Simulation summary

trigonal Mn₂W₇ in P3̄m1 by PET-OMat-S (machine-learned potential) -> elastic constant C44 103.3 GPa, Poisson's ratio (Hill average) 0.309, longitudinal speed of sound in a polycrystal 4.848 km/s, transverse speed of sound in a polycrystal 2.548 km/s, elastic Debye temperature 343.4 K
cubic Mn₃Se₄ in Fd3̄m by r²SCAN -> elastic constant C44 26.70 GPa, largest spin moment on one atom 4.272 μB, Poisson's ratio (Hill average) 0.401
trigonal Sr₃Li₂Zn₂As₄ in P3̄m1 by PET-MAD-S 1.6 (machine-learned potential) -> elastic constant C44 28.07 GPa, Poisson's ratio (Hill average) 0.221, longitudinal speed of sound in a polycrystal 4.472 km/s, transverse speed of sound in a polycrystal 2.677 km/s, elastic Debye temperature 309.4 K
tetragonal MnCo₄In₅ in P4/mmm by PET-OMat-S (machine-learned potential) -> elastic constant C44 65.27 GPa, Poisson's ratio (Hill average) 0.317, longitudinal speed of sound in a polycrystal 4.131 km/s, transverse speed of sound in a polycrystal 2.140 km/s, elastic Debye temperature 284.7 K
rhombohedral Ti₃NiTe₆ in R3̄ by PET-OMat-S (machine-learned potential) -> elastic constant C44 39.55 GPa, Poisson's ratio (Hill average) 0.253, longitudinal speed of sound in a polycrystal 3.733 km/s, transverse speed of sound in a polycrystal 2.146 km/s, elastic Debye temperature 245.9 K
Ru4Ir5 in I4/mmm by SevenNet-l3i5 (machine-learned potential) -> elastic constant C44 169.9 GPa, Poisson's ratio (Hill average) 0.342, longitudinal speed of sound in a polycrystal 5.385 km/s, transverse speed of sound in a polycrystal 2.640 km/s, elastic Debye temperature 364.3 K
tetragonal K₂HgSiTe₄ in I4̄2m by PET-MAD-S 1.6 (machine-learned potential) -> elastic constant C44 8.44 GPa, Poisson's ratio (Hill average) 0.261, longitudinal speed of sound in a polycrystal 2.560 km/s, transverse speed of sound in a polycrystal 1.457 km/s, elastic Debye temperature 149.8 K
rhombohedral LiFeC₂O₆ in R3̄ by GGA-PBEsol (remark: not the ground state) -> elastic constant C44 25.01 GPa, largest spin moment on one atom 3.947 μB, Poisson's ratio (Hill average) 0.251, longitudinal speed of sound in a polycrystal 6.310 km/s, transverse speed of sound in a polycrystal 3.639 km/s, elastic Debye temperature 573.1 K
MgIn2HfO6 in R-3 by SevenNet-l3i5 (machine-learned potential) (remark: doubtful: the cells may differ in a second way, such as a distortion that only some of them made, so their differences needn't come from the stated change) -> elastic constant C44 62.87 GPa
trigonal Ir₂AlIn in P3̄m1 by MACE-MPA-0 (machine-learned potential) -> elastic constant C44 49.51 GPa, Poisson's ratio (Hill average) 0.382, longitudinal speed of sound in a polycrystal 4.348 km/s, transverse speed of sound in a polycrystal 1.900 km/s, elastic Debye temperature 256.5 K
rhombohedral PbZrN₂ in R3̄m, in the CaZrN₂ lattice by PET-OMAD-S (machine-learned potential) -> elastic constant C44 116.6 GPa, Poisson's ratio (Hill average) 0.312, longitudinal speed of sound in a polycrystal 6.049 km/s, transverse speed of sound in a polycrystal 3.159 km/s, elastic Debye temperature 447.7 K
hexagonal ReIr₃ in P6₃/mmc by SevenNet-0 (machine-learned potential) -> elastic constant C44 58.16 GPa, Poisson's ratio (Hill average) 0.423, longitudinal speed of sound in a polycrystal 4.245 km/s, transverse speed of sound in a polycrystal 1.552 km/s, elastic Debye temperature 214.6 K
trigonal ScTiGeN in P3̄m1 by PET-MAD-S 1.6 (machine-learned potential) -> elastic constant C44 130.5 GPa, Poisson's ratio (Hill average) 0.204, longitudinal speed of sound in a polycrystal 7.144 km/s, transverse speed of sound in a polycrystal 4.357 km/s, elastic Debye temperature 595.8 K
CeNF in R-3m, on the lattice of ThNF by SevenNet-0 (machine-learned potential) -> elastic constant C44 44.23 GPa, Poisson's ratio (Hill average) 0.192, longitudinal speed of sound in a polycrystal 3.689 km/s, transverse speed of sound in a polycrystal 2.277 km/s, elastic Debye temperature 297.9 K
tetragonal MoPt₄ in I4/mmm by PET-MAD-S 1.6 (machine-learned potential) -> elastic constant C44 67.90 GPa, Poisson's ratio (Hill average) 0.335, longitudinal speed of sound in a polycrystal 4.237 km/s, transverse speed of sound in a polycrystal 2.113 km/s, elastic Debye temperature 284.3 K
trigonal Y₂S₃ in P3̄m1 by SevenNet-0 (machine-learned potential) -> elastic constant C44 41.43 GPa, Poisson's ratio (Hill average) 0.376, longitudinal speed of sound in a polycrystal 4.837 km/s, transverse speed of sound in a polycrystal 2.154 km/s, elastic Debye temperature 252.6 K
tetragonal Rh₄AuIn₃ in P4/mmm by PET-OMat-S (machine-learned potential) -> elastic constant C44 84.27 GPa, Poisson's ratio (Hill average) 0.337, longitudinal speed of sound in a polycrystal 4.394 km/s, transverse speed of sound in a polycrystal 2.180 km/s, elastic Debye temperature 284.9 K
CsCl-type MnV by GGA-PBEsol -> elastic constant C44 94.62 GPa, Poisson's ratio (Hill average) 0.292, longitudinal speed of sound in a polycrystal 7.528 km/s, transverse speed of sound in a polycrystal 4.083 km/s, elastic Debye temperature 602.3 K
ZrSe in P63/mmc by PET-OMat-S (machine-learned potential) -> elastic constant C44 118.3 GPa, Poisson's ratio (Hill average) 0.216, longitudinal speed of sound in a polycrystal 5.784 km/s, transverse speed of sound in a polycrystal 3.482 km/s, elastic Debye temperature 422.5 K
rhombohedral Mn₃Sn₂Se₂ in R3̄m by SevenNet-l3i5 (machine-learned potential) -> elastic constant C44 14.75 GPa, Poisson's ratio (Hill average) 0.370, longitudinal speed of sound in a polycrystal 4.450 km/s, transverse speed of sound in a polycrystal 2.018 km/s, elastic Debye temperature 258.4 K
rhombohedral NaLiGeTeO₆ in R3 by SevenNet-l3i5 (machine-learned potential) -> elastic constant C44 15.82 GPa, Poisson's ratio (Hill average) 0.252, longitudinal speed of sound in a polycrystal 4.787 km/s, transverse speed of sound in a polycrystal 2.757 km/s, elastic Debye temperature 394.8 K
TiPtS2Se2 in P-3m1, on the lattice of TiSnS2Se2 by rev-vdW-DF2 -> elastic constant C44 6.26 GPa, Poisson's ratio (Hill average) 0.177
CeZnGe in P63/mmc by r²SCAN (remark: doubtful) -> elastic constant C44 58.64 GPa, Poisson's ratio (Hill average) 0.188, longitudinal speed of sound in a polycrystal 4.641 km/s, transverse speed of sound in a polycrystal 2.878 km/s, elastic Debye temperature 335.8 K
tetragonal V₇Cu in I4/mmm by MACE-MPA-0 (machine-learned potential) -> elastic constant C44 42.66 GPa, Poisson's ratio (Hill average) 0.367, longitudinal speed of sound in a polycrystal 5.738 km/s, transverse speed of sound in a polycrystal 2.631 km/s, elastic Debye temperature 374.5 K
tetragonal Y₄AuZn in P4/mmm by MACE-MPA-0 (machine-learned potential) -> elastic constant C44 31.35 GPa, Poisson's ratio (Hill average) 0.292, longitudinal speed of sound in a polycrystal 3.684 km/s, transverse speed of sound in a polycrystal 1.995 km/s, elastic Debye temperature 221.2 K
hexagonal YScCTe in P6₃mc by PET-OMAD-S (machine-learned potential) -> elastic constant C44 72.34 GPa, Poisson's ratio (Hill average) 0.244, longitudinal speed of sound in a polycrystal 5.477 km/s, transverse speed of sound in a polycrystal 3.187 km/s, elastic Debye temperature 390.5 K
hexagonal RuAl₃ in P6₃/mmc by SevenNet-l3i5 (machine-learned potential) -> elastic constant C44 16.00 GPa, Poisson's ratio (Hill average) 0.420, longitudinal speed of sound in a polycrystal 5.775 km/s, transverse speed of sound in a polycrystal 2.139 km/s, elastic Debye temperature 290.2 K
Y2Cu2S in P-6m2 by PET-OMat-S (machine-learned potential) -> elastic constant C44 21.10 GPa, Poisson's ratio (Hill average) 0.354, longitudinal speed of sound in a polycrystal 4.542 km/s, transverse speed of sound in a polycrystal 2.160 km/s, elastic Debye temperature 263.7 K
hexagonal Sc₅C₃N in P6₃mc by PET-MAD-S 1.6+D3(BJ) (machine-learned potential) -> elastic constant C44 77.80 GPa, Poisson's ratio (Hill average) 0.303, longitudinal speed of sound in a polycrystal 7.618 km/s, transverse speed of sound in a polycrystal 4.051 km/s, elastic Debye temperature 541.9 K
tetragonal CoRu₈ in I4/mmm by MACE-MPA-0 (machine-learned potential) -> elastic constant C44 246.7 GPa, Poisson's ratio (Hill average) 0.234, longitudinal speed of sound in a polycrystal 6.924 km/s, transverse speed of sound in a polycrystal 4.079 km/s, elastic Debye temperature 562.4 K
trigonal CrMo₃C₂N₂ in P3m1 by MACE-MPA-0 (machine-learned potential) -> elastic constant C44 158.0 GPa, Poisson's ratio (Hill average) 0.307, longitudinal speed of sound in a polycrystal 8.707 km/s, transverse speed of sound in a polycrystal 4.596 km/s, elastic Debye temperature 716.8 K
hexagonal LiVTe₂ in P6₃/mmc, in the LiNbTe₂ lattice by PET-MAD-S 1.6 (machine-learned potential) -> elastic constant C44 24.73 GPa, Poisson's ratio (Hill average) 0.194, longitudinal speed of sound in a polycrystal 3.697 km/s, transverse speed of sound in a polycrystal 2.279 km/s, elastic Debye temperature 263.6 K